Q: What does r²SCAN+rVV10 give for the etch step *TaF + *F → TaF2(g) (the Ta is an adatom, and takes F from the terrace) on Ta(110) with 3.3 F/nm² on the terrace (1.23 nm² cell) (remark: not checked against measurements; a higher saddle may lie on the way; the open-shell product is less sure)?
A: The Ea,overall (largest rise from any state to a later one, incl. desorption) is 4.90 eV.

Q: What does one-shot HSE06 on r²SCAN+rVV10 orbitals and geometries give for a freestanding (210)-oriented antipolar Pbca Hf₀.₅Zr₀.₅O₂ thin film with a thickness of 8 cation layers (indexed on a 10.0 × 5.2 × 5.1 Å cell, Hf and Zr in alternate planes, with 6 H2O taken up on each face per 73 Å² cell) (remark: not checked against measurements; sensitive to the arrangement of H; the k-mesh can miss a band edge)?
A: The EA (bulk band edge, higher-vacuum-level surface) is 1.44 eV and the depth of the bulk conduction band minimum below vacuum on the lower-vacuum-level side is 1.28 eV.

Q: What does CCSD(T)//ωB97X-D3(BJ) give for the gas-phase dissociative electron attachment e⁻ + AlMe(NMe2)2 → AlMe(NMe2)⁻ + NMe2 (remark: not checked against measurements)?
A: The thermochemical reaction threshold ΔE(0 K) is 2.91 eV.

Q: What does ωB97X-D3(BJ) give for the reactant complex of the gas-phase ligand exchange ScCl3 + BBr3 → ScBrCl2 + BBr2Cl (singlet)?
A: The molar entropy at 298 K and 1 bar referenced to the isolated reactants is -147.8 J/(mol K) and the overall charge on the first reactant's atoms by Hirshfeld (stockholder) partitioning is -0.31 e.

Task: estimate the LAK on r²SCAN geometries result for an O atom (bonded to 1 In and 2 Ga at 1.79 to 2.12 Å) (the higher in coupling of 2 such) in amorphous In-Ga-Zn-O (In:Ga:Zn = 3:2:1) (defect-free, quenched sample 4) (remark: such values missed their lab check; a learned potential made the glass).
Answer: ¹⁷O quadrupole coupling C_Q (eQV_zz/h) 6.09 MHz

Task: estimate the r²SCAN+rVV10//rev-vdW-DF2 result for adsorbed Mo(C₆H₆)₂ on tetragonal MoSi₂(112) (Si termination, 6.1 Cl/nm² preadsorbed) (1.65 nm² cell) (remark: the same calculation in rev-vdW-DF2 missed its lab check on clean surfaces; the surface itself rearranges; includes a transfer of charge that depends on the cell, and is probably overstated; the search may have missed a lower arrangement of the layer; may include a further rebuilding of the surface).
Answer: adsorption energy (negative values indicate binding) -1.56 eV and ΔE_ads relative to the clean surface (positive = weaker adsorption) -0.44 eV

Task: estimate the RPBE//rev-vdW-DF2 result for cyclo[C(CH₂O)CHCHCHCH]* → cyclo[C(CH₂)CHCHCHCH]* + O* on Ir(100) (remark: the barrier may be too low, as DFT didn't follow the whole path).
Answer: forward barrier Ea,fwd, referenced to the adsorbed reactant 0.78 eV

Task: estimate the r²SCAN on r²SCAN+rVV10 geometries result for a Hf atom (bonded to 3 N and C, and to 3 Mo of the surface) of intact adsorbed HfCp(NMe2)3 on adsorbate-free Mo(110) (coverage 0.89 per nm²) (remark: partly dissociated, with a bond stretched by over 18%).
Answer: Q_Bader of Hf (ground state) 2.03 e, final-state Bader charge of Hf, including the core-hole charge 1.66 e and Bader electrons gained by the adsorbate upon core-hole creation (overestimates the charge transfer) 1.16

Q: What does DD-PBE0 on HSE06 geometries give for a substitutional tungsten impurity (W_C) in cubic diamond (C) (charge 0, spin 1, about Td symmetry)?
A: The total net spin on carbon atoms is 0.68 electrons and the total net spin on tungsten atoms is 1.32 electrons.

Q: What does r²SCAN molecular dynamics give for the recoil ejection of SiF from the surface of Si₀.₅Ge₀.₅(100)-(2×1) with one H on each dimer atom, then H replaced by F at 1.6 per nm² (kick along the outward normal to the group SiF as a whole, which has 1 Si-Si and 2 Si-Ge bonds to the surface and whose Si lies 1.55 Å below the highest atom, 1.22 nm² cell at 0 K, one trajectory after a recoil of 7.872 eV)?
A: The out-of-plane translational kinetic energy of the SiF group at time 107.8 fs is 0.89 eV, the out-of-plane translational kinetic energy of the SiF group at time 136.3 fs is 0.62 eV and the out-of-plane translational kinetic energy of the SiF group at time 170.8 fs is 0.44 eV.

Q: What does LAK on r²SCAN geometries give for an O atom (bonded to 2 In and 1 Zn at 2.01 to 2.08 Å) in amorphous In-Ga-Zn-O (In:Ga:Zn = 3:1:1) (defect-free, quenched sample 5) (remark: such values missed their lab check; a learned potential made the glass)?
A: The ¹⁷O quadrupole coupling C_Q (eQV_zz/h) is 5.68 MHz.

Q: What does CCSD(T)//ωB97X-D3(BJ) give for the gas-phase ion-pair formation e⁻ + CrOCl4 → CrCl4⁺ + O⁻ + e⁻ (remark: not checked against measurements; some of this molecule's thresholds have a large triples correction)?
A: The thermochemical reaction threshold ΔE(0 K) is 10.94 eV.

Task: estimate the result of a mean-field microkinetic model on RPBE//rev-vdW-DF2 (worse than guessing on published processes) for thermal ALD of TiSi₂ by sequential TiBr₄ and then Si₃H₈ exposures on Si/Ti-terminated C54-type TiSi₂(131) (axes ordered a < b < c) (doses: 10 Pa for 2 s then 100 Pa for 10 s, with 5 s purges) (remark: this model missed its lab check; some by-products' volatility is assumed).
Answer: lower limit of the ALD temperature window (scanned from 50 to 400 °C) 300 °C

Task: estimate the DFT-r2SCAN result for the lanthanum-hydrogen pair (La_Hf–Hᵢ) in m-HfO₂ (charge 0).
Answer: Q_O (Bader, single atom at r = 3.7 Å from the defect centre) -1.30 e, Q_Hf (Bader, single atom at r = 4.1 Å from the defect centre) 2.64 e, Q_O (Bader, single atom at r = 4.4 Å from the defect centre) -1.34 e, Q_O (Bader, single atom at r = 5.0 Å from the defect centre) -1.34 e and Q_O (Bader, single atom at r = 5.2 Å from the defect centre) -1.29 e

Task: estimate the rev-vdW-DF2 result for a single yttrium adatom on the clean (001) face of tetragonal W₂N isostructural with β-Mo₂N (remark: the same calculation in r2SCAN+rVV10 missed its lab check on metal adatoms; the surface is metastable, as it has a lower form).
Answer: energy of adsorption from the free atom (negative for stable adsorption) -4.963 eV

Q: What does DFT-r2SCAN give for an O atom (bonded to 3 In and 1 Ga; 2.95 Å from the defect) at an O vacancy with one H 2.5 Å away (charge -1; as H on metal; the missing O was bonded to 3 In and 1 Ga; the metals nearest to the vacant site are Ga at 1.6 Å, In at 2.1 Å, In at 2.2 Å, In at 2.4 Å and In at 3.6 Å) in amorphous In-Ga-Zn-O (In:Ga:Zn = 10:1:1) (remark: not checked against measurements; a learned potential made the glass; the structure isn't a minimum in HSE06; metals trap two of the electrons, and in HSE06 such forms are almost never as stable as charge +1; without the cell's charged background, about 0.2 eV higher per unit of positive charge; with the core hole its sign may differ)?
A: The initial-state O 1s core-level shift (CLS) from the mean O binding energy in the defect-free film is 0.00 eV and the O 1s BE shift (initial state only, same atom, defective minus pristine) is -0.09 eV.

Task: estimate the PBEsol on HSE06 geometries result for iridium substituting for indium (Ir_In) in bixbyite In₂O₃ (charge +2, spin 1, on the In site with 6 O at a mean 2.18 Å, about Ci symmetry, nucleus: Ir with 6 O at 1.90 to 2.02 Å, part of the defect and with the most spin) (remark: transition-metal guests' couplings missed their lab check; much of the isotropic part may be the PAW potential's error; the PAW potential made test molecules' isotropic parts too large; the orbital term is left out, and may be large; the isotropic part lacks core polarization).
Answer: ¹⁹³Ir isotropic hyperfine coupling constant A_iso -41.5 MHz

Task: estimate the HSE06 on r²SCAN geometries result for an In atom (bonded to 5 O; 3.72 Å from the defect) at an O vacancy holding one H (charge +1; as H on metal; the missing O was bonded to 3 In and 1 Ga; nearest metals Ga at 1.7 Å, In at 2.4 Å, In at 2.4 Å, In at 2.8 Å and Zn at 3.5 Å) in amorphous In-Ga-Zn-O (In:Ga:Zn = 5:1:6) (remark: such values missed their lab check, which had only other elements; a learned potential made the glass).
Answer: ¹¹⁵In quadrupolar coupling constant C_Q -165 MHz

Q: What does r²SCAN+rVV10 give for WCl₆/Si(111):H, with each top-layer Si bonded to a single H (coverage 0.87 per nm², intact) (remark: the gap nearly closes, so it's sensitive to the cell and method)?
A: The deformation energy of the substrate is 0.00 eV, the ΔE_def of the adsorbate is 0.01 eV, the interaction energy of the deformed adsorbate and surface is -0.46 eV and the non-local van der Waals contribution to the adsorption energy is -0.30 eV.

Task: estimate the transition-state theory with Eckart tunneling on r²SCAN-D4//ωB97X-D3(BJ) result for the reaction of Cu(acac)2 with SiH₂I₂ in the gas phase to give Cu(acac)I and SiH₂IOC(CH₃)(CHC(CH₃)(O)) (acac: acetylacetonate) (remark: not checked against measurements; part of the path wasn't followed, so the barrier may be higher).
Answer: log10 rate constant (cm3 molecule-1 s-1, 100 °C, high-P limit) -21.4, log10 rate constant (cm3 molecule-1 s-1, 200 °C, high-P limit) -20.3, log10 rate constant (cm3 molecule-1 s-1, 300 °C, high-P limit) -19.5 and log10 rate constant (cm3 molecule-1 s-1, 400 °C, high-P limit) -19.0

Task: estimate the DFT-r2SCAN result for the arsenic-boron pair (As_N–B_Ga) in wurtzite GaN (charge +2).
Answer: Q_N (Bader, single atom at r = 1.5 Å from the defect centre) -1.67 e, N Bader charge averaged over 2 atoms located 2.1 Å from the center of the defect -1.80 e, Q_Ga (Bader, single atom at r = 2.9 Å from the defect centre) 1.47 e, mean net Bader charge of 2 gallium atoms located 3.0 Å from the center of the defect (algebraically lower of 2 site types there) 1.44 e, Bader charge on a single Ga atom at 3.0 Å from the defect centre, the higher of 2 distinct values there 1.62 e and Ga Bader charge averaged over 2 atoms located 3.1 Å from the center of the defect 1.61 e

Q: What does binary-encounter-Bethe (BEB) theory on G0W0 levels//ωB97X-D3(BJ) give for gaseous NiCl2(AsH3) (name: (arsine)dichloronickel) (remark: not checked against measurements)?
A: The Maxwellian EII rate coefficient at kT_e = 2 eV is 3.3e-16 m³/s, the Maxwellian EII rate coefficient at kT_e = 3 eV is 2.9e-15 m³/s, the Maxwellian EII rate coefficient at kT_e = 5 eV is 1.9e-14 m³/s and the Maxwellian EII rate coefficient at kT_e = 10 eV is 1e-13 m³/s.

Task: estimate the TASK result for P on Si's site with added H near the SiO₂/Si(001) interface, model 3 (7.7 Å into the Si from interface 1) (remark: one site in one model; shallow levels aren't counted; the passivant doesn't stay bonded at the defect; its depth differs with its charge).
Answer: equilibrium trap charge state with EF at Ev of Si 2 e and charge state of lowest formation energy at the Si conduction band minimum 0.00 e

Task: estimate the DFT-HSE06 result for O vacancy close to the Ge(001)/GeO₂ interface (0.9 Å into the amorphous GeO2 from interface 2, at a site bonded to 2 Ge) (remark: one site in one model).
Answer: M_tot (spin) for charge state 0 0.00 μ_B and shortest Ge-Ge distance across the vacancy in charge state 0 2.55 Å